Computed values

Formula; Symmetry; Case; Theory; Remark; Maximum zone-center phonon frequency (no LO-TO splitting) [1/cm]
ScSbSe3; P21/m; +2% uniaxial strain along [100]; PET-OMAD-S+D3(BJ) (machine-learned potential); without LO-TO splitting; 268
ZrTiNi2Ge4; P4mm; -; MACE-MPA-0 (machine-learned potential); without LO-TO splitting; 260
Cs2AcLaS3O; Pm; -; PBEsol; without LO-TO splitting; 352
Sc2Pd2AgAu; Amm2; -; PBEsol; without LO-TO splitting; 244
AgCdAsS4; I-4; -; r2SCAN; without LO-TO splitting; 387
Cd6Te5Se; Cm; +2.25% biaxial strain in the (010) plane, other dimensions held; PBEsol; without LO-TO splitting; 160
MnCo; Pmma; -; MEAM (force field); without LO-TO splitting; 254
ZrCdAg2; I-4m2; -; PBEsol; without LO-TO splitting; 186